DFT results

r2SCAN gives an O atom (bonded to 1 In and 3 Zn; 2.89 Å from the defect) at interstitial H (charge -1; as a hydroxyl; nearest metals Zn at 2.2 Å, Zn at 2.2 Å, Zn at 2.6 Å, In at 2.7 Å and In at 2.9 Å) in amorphous In-Zn oxide (In:Zn = 1:2) (remark: such values missed their lab check; a learned potential made the glass; it may ionize in a larger cell; metals trap two of the electrons, and in HSE06 such forms are almost never as stable as charge +1) a ¹⁷O quadrupolar coupling constant C_Q of -2.34 MHz and a η$_{Q}$ of 0.52. HSE06 predicts that Al substituting for Si next to Na at an interstitial site in quartz (silica) in P3$_{2}$21 (charge +1, spin 1/2, about C1 symmetry, nucleus: O with 2 Si at 1.60 to 1.63 Å, 2.57 Å from the atom with the most spin) (remark: HSE06, which gave the structure, may spread the hole too far) has a principal component of A(¹⁷O) with the smallest absolute value of 0.30 MHz, an oxygen-17 hyperfine interaction tensor eigenvalue with the middle absolute value of 0.40 MHz, a principal component of A(¹⁷O) with the largest absolute value of -32.8 MHz and a core spin-polarisation contribution to A$_{iso}$(¹⁷O) of 8.98 MHz. r2SCAN gives Ba/W co-substituted Pca2₁ HfO$_{2}$ (Ba on 3.12% of cation sites, W on 3.12% of cation sites) (fully relaxed at zero stress, one Hf$_{30}$BaWO$_{64}$ special quasirandom structure, uniform switching path that exchanges the polar and spacer layers) (remark: not checked against measurements) an activation barrier for ferroelectric switching of 40.4 meV per formula unit, an energy of the polarization-reversed state with respect to the starting state, for a fixed dopant arrangement of 1.9 meV per formula unit and a P$_{sp}$ (half the switching charge along c) of 50.1 μC cm⁻². PBEsol on r²SCAN+rVV10 geometries predicts that a vacuum-separated ZrO$_{2}$ ($\bar{1}$11) slab containing 6 cation layers and constructed from the monoclinic structure (space group P21/c) (2×1 cell with bare faces: 2 La substituted for Zr, 1 V_O, 89 Å² cell, dopant layer = 2nd cation layer from the surface) (remark: the same calculation in r2SCAN+rVV10 missed its lab check) has a segregation energy relative to the film center (negative if favorable) of -0.213 eV per La.